Calculated properties

compound, space group, theory, volume [Å3/atom]
Zr3Zn2Al4, C2/m, r2SCAN meta-GGA, 17.6
PtCuZn2, I4/mmm, r2SCAN meta-GGA, 13.4
BaY5Bi6, "C2/m, no. 12", r2SCAN+rVV10, 33.1
Y2FeIr3P4, "P-4m2, no. 115", r2SCAN meta-GGA, 16.0
Sc4CuZnAl2, "R-3m, no. 166", r2SCAN meta-GGA, 18.7
Na4LiVCl8, "Cmmm, no. 65", r2SCAN+U, 23.9
Ba2Pt, "Fm-3m, no. 225", r2SCAN meta-GGA, 37.5
PdV3O9, "C2/c, no. 15", r2SCAN meta-GGA, 15.4
YAuAl, "P-6m2, no. 187", r2SCAN meta-GGA, 21.2
AcH(CN2), Cmcm, r2SCAN meta-GGA, 14.6
K2GaNpCl6, R3, r2SCAN+U, 33.1
MnRh5Pt2, "I4/mmm, no. 139", r2SCAN meta-GGA, 14.1
K2LiGdCl6, "Fm-3m, no. 225", r2SCAN+rVV10, 26.8
Mn2Fe3W(PO4)6, "R3, no. 146", r2SCAN+U, 12.5
Li2MnAlO4, P21/c, r2SCAN+U, 9.8
KAgBeF5, "C2/c, no. 15", r2SCAN meta-GGA, 14.3